Calculated properties

Hg₃Mg₅ in P6₃/mcm, hexagonal, +3% shear deformation between [11̄00] and [112̄0] by DFT-PBE (remark: doubtful) -> density of states within about 0.4 eV of the Fermi level 0.318 states/eV per atom, energy relative to the unstrained cell 1.655 meV/atom
Sr₈K₂Si₃S₅ in Fmm2, orthorhombic by PBE+SOC (remark: doubtful: the average over energy may be far from the value at the Fermi level itself, and can even change the other way) -> density of states within about 0.4 eV of the Fermi level 0.471 states/eV per atom
CrNbW₂N₄ in P3m1, trigonal, -2% (0001) biaxial strain by DFT-PBEsol -> density of states within about 0.4 eV of the Fermi level 0.444 states/eV per atom, energy relative to the unstrained cell 19.13 meV/atom, mean in-plane stress, positive in tension -16.52 GPa
PbZnCu₂S₄ in Pmn2₁, orthorhombic by WC -> density of states within about 0.4 eV of the Fermi level 0.402 states/eV per atom
CuMgO₂ in P4mm, tetragonal, same cell size and shape as MgSnO₂ by DFT (LDA) (remark: doubtful) -> density of states within about 0.4 eV of the Fermi level 0.312 states/eV per atom
Nb₅TaN₆ in P6̄2m, hexagonal, +1.6% (0001) biaxial strain by AM05 -> density of states within about 0.4 eV of the Fermi level 0.227 states/eV per atom
Nb3WO8 in P2/m, -2% biaxial strain in the (001) plane by DFT-r2SCAN -> density of states within about 0.4 eV of the Fermi level 0.388 states/eV per atom, energy relative to the unstrained cell 8.834 meV/atom, mean in-plane stress, positive in tension -6.068 GPa
Ru₉Nb₂Ta in Cmmm, orthorhombic, (100) in-plane biaxial strain of +1.6%, no out-of-plane cell relaxation by DFT-PBEsol -> density of states within about 0.4 eV of the Fermi level 1.167 states/eV per atom, energy relative to the unstrained cell 14.76 meV/atom, mean in-plane stress, positive in tension 10.44 GPa
VTiO₄ in Pmmm, orthorhombic, (001) in-plane biaxial strain of -1.5%, no out-of-plane cell relaxation by DFT-r2SCAN -> density of states within about 0.4 eV of the Fermi level 0.303 states/eV per atom, spin polarisation near the Fermi level 99.41 %, largest spin moment on one atom 1.106 μB
Sb4P3I3 in Pm, at 2 GPa by WC -> density of states within about 0.4 eV of the Fermi level 0.275 states/eV per atom
Ti₂ZrN₃ in C2/c, monoclinic by DFT (LDA) -> density of states within about 0.4 eV of the Fermi level 0.436 states/eV per atom
NiPdSi₄ in R3̄m, rhombohedral by DFT-PBEsol -> density of states within about 0.4 eV of the Fermi level 0.304 states/eV per atom